DFT results

Task: estimate the HSE06 on r2SCAN geometries result for substitutional Pt on the Si site at the 30° Shockley partial dislocation in Si in Fd3̄m, #227 (Burgers vector 1/6⟨112⟩, line along ⟨110⟩, glide plane (111), core structure: glide set, with its core atoms paired along the line, one defect per 15.4 Å of line) (remark: the same calculation in r2SCAN missed its lab check).
Answer: defect–dislocation interaction energy, attraction counted as positive, Fermi energy 0.16 eV above the valence band edge 0.97 eV and defect–dislocation interaction energy, attraction counted as positive, Fermi energy 1.11 eV above the valence band edge 1.41 eV

Task: estimate the PBEsol on HSE06 geometries result for a N dopant on a C site adjacent to a vacant Si site (N_C–Va_Si) in β-SiC (3C polytype, charge 0, spin 3/2, about C3v symmetry, nucleus: Si with 4 C at 1.84 to 1.90 Å, 1.84 Å from the atom with the most spin, mean of 6 alike) (remark: a state with opposed spins is lower; not HSE06's ground state; the isotropic part lacks core polarization).
Answer: isotropic ²⁹Si hyperfine parameter A_iso 8.21 MHz and b(²⁹Si) (A∥ = a + 2b) 0.09 MHz

Q: What does r2SCAN+rVV10//rev-vdW-DF2 give for CHOH(ads) → CH(ads) + OH(ads) on IrSi(011) with Si termination, axes b < a < c (remark: the same calculation in rev-vdW-DF2 missed its lab check)?
A: The intrinsic activation energy of the surface step, from the adsorbed reactant is 0.08 eV.

Task: estimate the r2SCAN+rVV10 result for HF-adsorbed fluorinated β-Ga₂O₃(010) (4.4 HF nm⁻², rearranged termination with terminal and bridging F) (1.37 nm² cell) (remark: a rebuilt layer, which a real surface needn't reach; from a provisional projection).
Answer: H-O ICOHP (avg.), added H attached to 1 O -8.76 eV and mean H-O bond order (ICOBI) for added H bonded to 1 O 0.71

Q: What does transition-state theory on r2SCAN+rVV10 give for the reaction O-H* + HfCp2Me2 → O-Hf(C5H5)2Me* + CH4 (HfCp2Me2 = bis(cyclopentadienyl)dimethylhafnium) at a full inhibitor layer of bis(dimethylamino)dimethylsilane (bound by SiMe2(NMe2)2 + H* → SiC4H12N* + C2H7N; 1.7 per nm²), less one molecule per cell, on a-HfO₂ (6.7 OH/nm²) (1.19 nm² cell, gas at 10 Pa) (remark: not checked against measurements; one patch of a glass that a learned potential made; with estimated vibrations)?
A: The base-10 logarithm of the product desorption rate constant in s⁻¹ at 250 °C is 11.6 and the log10 of the reaction probability per surface collision at 250 °C is -6.4.

Task: estimate the optB88-vdW//rev-vdW-DF2 result for the reaction SiF2CH3* → SiFCH3* + F* on Ni/Si-terminated NiSi(111) (remark: not checked against measurements).
Answer: ΔE_rxn (species adsorbed separately) -0.26 eV

Task: estimate the r2SCAN on r2SCAN+rVV10 geometries result for Sc in place of Al paired with a vacancy of N at the 180° domain wall on (10-10) in wurtzite AlN (the zigzag inversion boundary IDB*, charge +1, defect at (0.333, 0.667, 0) and (0.667, 0.333, 0) of the non-polar parent's cell, one defect per 93 Å² of wall, wall moving held flat) (remark: not checked against measurements; uncorrected for its images' field, which can attract the wall).
Answer: barrier to the wall stepping through the defect in the more favourable direction 2.280 eV, migration barrier for the domain-wall step through the defect, harder direction 2.378 eV, overall DW propagation barrier across the defect site (easier direction) 3.364 eV and highest overall energy barrier for domain-wall motion past the defect in the harder direction 3.386 eV

Task: estimate the RPBE//rev-vdW-DF2 result for CH₃CH₂CH₃* on Ni(111) (remark: the same calculation in rev-vdW-DF2 missed its lab check).
Answer: surface binding energy of the adsorbate, Eb (negative if bound) 0.23 eV and formation energy with CH₄(g) and H₂(g) as reference states 1.84 eV